Simulation summary

GaCu2La2 in P4/mbm was studied in SevenNet-l3i5 (machine-learned potential), where its ΔE_f equals -0.32 eV atom⁻¹. Within rVV10, a nanosheet of CrPO5 in P4/n (1 layer thick) is found to have an electron affinity χ of 5.75 eV. Within r2SCAN, a Cu atom occupying an Ag lattice site (site 1 of 3) in Ag6SrAs2 in P4/mmm (substituted fraction x = 1/24) is found to have an energy of substitution of 0.46 eV. Within GFN1-xTB (tight binding), Ti5C2N3 in Immm is found to have an average volume per atom of 9.5 Å^3/atom. Within PBEsol, a neutral Y interstitial in Y2Au2In in P4/mbm (30-atom cell) is found to have a density of states within about 0.4 eV of the Fermi energy of 0.579 states/eV per atom. Within HSE06, Rh substituting for Ti (11-fold site) in Ti in P6/mmm (1 in 36) is found to have a density of states within about 0.4 eV of the Fermi energy of 0.633 states/eV per atom. Within HSE06, SrBaSbI(11-20) surface in R3m (t_film = 9.8 Å) is found to have a theoretical E_g^dir of 1.663 eV. Ga2FeY8 in C2/m was studied in MACE-MPA-0 (machine-learned potential), where its Voigt–Reuss–Hill shear modulus equals 15.72 GPa, its E_Hill equals 42.57 GPa, its isotropic Poisson ratio (VRH) equals 0.354, its longitudinal sound velocity v_l (polycrystalline) equals 3.652 km s⁻¹, its transverse wave speed c_T in a polycrystalline solid equals 1.736 km s⁻¹ and its Debye temperature from elastic constants equals 195.7 K.